Formula	Space group	System	Method	Remark	Result
ZrTiN2	P4/mmm	(110) surface, 4.4 Å film	DFT (PBE)	-	D(E) averaged from about 0.2 eV below to about 0.2 eV above E_F 0.574 states/eV per atom
hexagonal close-packed lanthanum	-	(10-10) face, 6.3 Å film	DFT-LDA	-	D(E) averaged from about 0.2 eV below to about 0.2 eV above E_F 2.095 states/eV per atom
Co2CuAl	#15	(001) face, 6.2 Å film	r2SCAN meta-GGA	-	D(E) averaged from about 0.2 eV below to about 0.2 eV above E_F 0.524 states/eV per atom; spin polarisation in the vicinity of the Fermi level -38.33 %; maximum local spin moment 1.818 μ_B
fcc platinum	-	-	DFT (PBE)	-	D(E) averaged from about 0.2 eV below to about 0.2 eV above E_F 1.870 states/eV per atom; Fermi velocity averaged over the Fermi surface 4.132 10⁵ m/s
RhAl3	#221	(111) face, 17.7 Å film	WC	-	D(E) averaged from about 0.2 eV below to about 0.2 eV above E_F 0.278 states/eV per atom
beta-MoB	Cmcm	(001) surface, 7.7 Å film	PW91	-	D(E) averaged from about 0.2 eV below to about 0.2 eV above E_F 0.671 states/eV per atom
rutile ruthenium dioxide	-	-	DFT (PBE)	-	D(E) averaged from about 0.2 eV below to about 0.2 eV above E_F 0.596 states/eV per atom
fcc copper	-	(111) face, 8.3 Å film	DFT (PBE)	-	D(E) averaged from about 0.2 eV below to about 0.2 eV above E_F 0.332 states/eV per atom
CoSBr	#59	-	rev-vdW-DF2	-	D(E) averaged from about 0.2 eV below to about 0.2 eV above E_F 0.275 states/eV per atom
In (indium)	-	(111)-oriented film, about 10 Å thick, with Sr for the outermost In	DFT-LDA	doubtful	D(E) averaged from about 0.2 eV below to about 0.2 eV above E_F 0.810 states/eV per atom
ZrCoH3 (zirconium cobalt hydride)	#63	-	r2SCAN+rVV10	-	D(E) averaged from about 0.2 eV below to about 0.2 eV above E_F 0.306 states/eV per atom; spin polarisation in the vicinity of the Fermi level -51.11 %; maximum local spin moment 1.079 μ_B
PtPdSi2	#11	(010) face, 5.3 Å film	DFT (PBEsol)	-	D(E) averaged from about 0.2 eV below to about 0.2 eV above E_F 0.390 states/eV per atom
NiCu2Al3	-	(10-10) film, about 7 Å thick ({211} on the underlying cubic axes)	DFT (PBEsol)	-	D(E) averaged from about 0.2 eV below to about 0.2 eV above E_F 0.401 states/eV per atom
NbV	-	(010)-oriented film, about 14 Å thick ({110} on the underlying cubic axes)	DFT (PBEsol)	-	D(E) averaged from about 0.2 eV below to about 0.2 eV above E_F 1.448 states/eV per atom
osbornite (titanium nitride)	-	(110) face, 7.4 Å film	DFT (PBEsol)	-	D(E) averaged from about 0.2 eV below to about 0.2 eV above E_F 0.491 states/eV per atom
HfTa2Ge6	#21	(001) face, 13.7 Å film	DFT (PBEsol)	-	D(E) averaged from about 0.2 eV below to about 0.2 eV above E_F 0.557 states/eV per atom
BeFeNiSi	-	(110)-oriented film, about 8 Å thick, with Ga for the outermost Be	DFT (PBE)	-	D(E) averaged from about 0.2 eV below to about 0.2 eV above E_F 0.520 states/eV per atom; spin polarisation in the vicinity of the Fermi level -12.94 %
HfTi2	-	(100)-oriented film, about 7 Å thick ({111} on the underlying cubic axes), with Ta for the outermost Ti	DFT-LDA	-	D(E) averaged from about 0.2 eV below to about 0.2 eV above E_F 1.535 states/eV per atom
GaAlNAs	#156	-	optB88-vdW	-	D(E) averaged from about 0.2 eV below to about 0.2 eV above E_F 0.146 states/eV per atom
Li2RuSb2	#63	(010) face, 14.0 Å film	DFT-LDA	-	D(E) averaged from about 0.2 eV below to about 0.2 eV above E_F 0.411 states/eV per atom
D011 nickel trialuminide	-	(010) face, 3.7 Å film	optB88-vdW	-	D(E) averaged from about 0.2 eV below to about 0.2 eV above E_F 0.851 states/eV per atom
Mo	-	(111) film, about 10 Å thick	DFT (PBEsol)	-	D(E) averaged from about 0.2 eV below to about 0.2 eV above E_F 0.744 states/eV per atom
CuSe (copper(II) selenide)	#129	-	PBE+D3(BJ)	-	D(E) averaged from about 0.2 eV below to about 0.2 eV above E_F 0.680 states/eV per atom
CrB-type YGe	-	(010) face, 16.1 Å film	DFT (PBE)	-	D(E) averaged from about 0.2 eV below to about 0.2 eV above E_F 0.573 states/eV per atom